DFT results

Calculations on Ga3 La4 Rh1 (Pmm2, #25) with DFT-r2SCAN yield a 4s-projected electron count per Ga site in the occupied bands of 1.1, a normalized first moment of the occupied Ga 4s projected density of states about E_F of -5.99 eV, a 4p-projected electron count per Ga site in the occupied bands of 2.1 and a normalized first moment of the occupied Ga 4p projected density of states about E_F of -1.56 eV.
With r2SCAN+rVV10, we obtain for Na3Bi2SbTe6 (C2/m) a 6s-projected electron count per Bi site in the occupied bands of 2.0, an occupied Bi 6s band center relative to the valence band maximum of -10.51 eV, a 6p-projected electron count per Bi site in the occupied bands of 2.5, a 5s-projected electron count per Sb site in the occupied bands of 2.0, an occupied Sb 5s band center relative to the valence band maximum of -8.29 eV and a 5p-projected electron count per Sb site in the occupied bands of 2.6.
With DFT-r2SCAN, we obtain for Co1 La1 Zn1 (C2/m, #12) a 3d-projected electron count per Zn site in the occupied bands of 9.9 and a normalized first moment of the occupied Zn 3d projected density of states about E_F of -7.18 eV.
With DFT-r2SCAN, we obtain for K2GeSi6O15 (Cc) a 3p-projected electron count per Si site in the occupied bands of 0.9, an occupied Si 3p band center relative to the valence band maximum of -4.87 eV, a 2p-projected electron count per O site in the occupied bands of 5.2 and an occupied O 2p band center relative to the valence band maximum of -2.92 eV.
With DFT-r2SCAN, we obtain for CmSiO4 (I41/amd) a Cm 6d electron count per atom (filled states) of 1.3, a Cm 6d band centre vs. E_F (occupied states) of -3.24 eV, a Cm 5f electron count per atom (filled states) of 6.9, a Cm 5f band centre vs. E_F (occupied states) of -1.25 eV, a 3p-projected electron count per Si site in the occupied bands of 0.8 and a normalized first moment of the occupied Si 3p projected density of states about E_F of -4.10 eV.
With DFT-r2SCAN, we obtain for Ca3Cu2In3 (C2/m) a 3d-projected electron count per Cu site in the occupied bands of 9.8, a normalized first moment of the occupied Cu 3d projected density of states about E_F of -3.18 eV, a 5s-projected electron count per In site in the occupied bands of 1.5, a normalized first moment of the occupied In 5s projected density of states about E_F of -5.38 eV, a 5p-projected electron count per In site in the occupied bands of 2.9 and a normalized first moment of the occupied In 5p projected density of states about E_F of -1.88 eV.
With DFT-r2SCAN, we obtain for Fe1 Hf1 Ru1 Ti1 (P4mm, #99) a 5d-projected electron count per Hf site in the occupied bands of 3.1, a normalized first moment of the occupied Hf 5d projected density of states about E_F of -2.64 eV, a 3d-projected electron count per Ti site in the occupied bands of 2.8, a normalized first moment of the occupied Ti 3d projected density of states about E_F of -2.20 eV, a 3d-projected electron count per Fe site in the occupied bands of 6.9 and a normalized first moment of the occupied Fe 3d projected density of states about E_F of -1.69 eV.
With DFT-r2SCAN, we obtain for Au8 La1 Ni4 (I4/mmm, #139) a 5d-projected electron count per Au site in the occupied bands of 9.7 and a normalized first moment of the occupied Au 5d projected density of states about E_F of -4.58 eV.
Calculations on Cu7 O12 Y1 (Im3̄, #204) with DFT-r2SCAN yield a 4d-projected electron count per Y site in the occupied bands of 1.1, an occupied Y 4d band center relative to the valence band maximum of -3.35 eV, a 3d-projected electron count per Cu site in the occupied bands of 9.0, an occupied Cu 3d band center relative to the valence band maximum of -3.38 eV, a 2p-projected electron count per O site in the occupied bands of 5.0 and an occupied O 2p band center relative to the valence band maximum of -3.34 eV.
With DFT-r2SCAN, we obtain for In2 Ir2 Pd1 Sn1 Y3 (Amm2, #38) a 5s-projected electron count per In site in the occupied bands of 1.1, a normalized first moment of the occupied In 5s projected density of states about E_F of -6.01 eV, a 5p-projected electron count per In site in the occupied bands of 2.2, a normalized first moment of the occupied In 5p projected density of states about E_F of -2.66 eV, a 5s-projected electron count per Sn site in the occupied bands of 1.3 and a normalized first moment of the occupied Sn 5s projected density of states about E_F of -7.99 eV.
Calculations on Pb2(CO3)F2 (Pbcn) with DFT-r2SCAN yield a 2p-projected electron count per O site in the occupied bands of 4.7, an occupied O 2p band center relative to the valence band maximum of -3.25 eV, a 2p-projected electron count per F site in the occupied bands of 5.6 and an occupied F 2p band center relative to the valence band maximum of -3.47 eV.
With DFT-r2SCAN, we obtain for N3 Sc2 Zr2 (C2/m, #12) a 3d-projected electron count per Sc site in the occupied bands of 1.6, a normalized first moment of the occupied Sc 3d projected density of states about E_F of -2.94 eV, a 4d-projected electron count per Zr site in the occupied bands of 2.6, a normalized first moment of the occupied Zr 4d projected density of states about E_F of -2.86 eV, a 2p-projected electron count per N site in the occupied bands of 4.2 and a normalized first moment of the occupied N 2p projected density of states about E_F of -4.45 eV.
Calculations on Y2AuGa3 (Cm) with DFT-r2SCAN yield a 4d-projected electron count per Y site in the occupied bands of 2.1, a normalized first moment of the occupied Y 4d projected density of states about E_F of -2.48 eV, a 5d-projected electron count per Au site in the occupied bands of 9.5, a normalized first moment of the occupied Au 5d projected density of states about E_F of -5.32 eV, a 4s-projected electron count per Ga site in the occupied bands of 1.1 and a normalized first moment of the occupied Ga 4s projected density of states about E_F of -6.97 eV.
With r2SCAN+rVV10, we obtain for CdSn3I6Br2 (C2/m) a 4d-projected electron count per Cd site in the occupied bands of 10, an occupied Cd 4d band center relative to the valence band maximum of -8.62 eV, a 5s-projected electron count per Sn site in the occupied bands of 2.0, an occupied Sn 5s band center relative to the valence band maximum of -5.59 eV, a 5p-projected electron count per Sn site in the occupied bands of 1.6 and a 5p-projected electron count per I site in the occupied bands of 5.3.
Calculations on Mg1 Pd1 Zr4 (P4/mmm, #123) with DFT-r2SCAN yield a 4d-projected electron count per Zr site in the occupied bands of 3.1, a normalized first moment of the occupied Zr 4d projected density of states about E_F of -1.61 eV, a 4d-projected electron count per Pd site in the occupied bands of 9.2 and a normalized first moment of the occupied Pd 4d projected density of states about E_F of -3.83 eV.
Calculations on C₈H₆IN₃ (Pna2₁, #33) with r2SCAN+rVV10 yield a 5p-projected electron count per I site in the occupied bands of 4.8 and an occupied I 5p band center relative to the valence band maximum of -1.78 eV.